Nb(110) with adsorbed O3 and no other surface species or termination layer, coverage 0.81 per nm², reacted: split into 3 × O (on Nb), 2 O-O bonds opened; vdW-DF2; min. d(O–Nb), adsorbate O to surface Nb 2.04 Å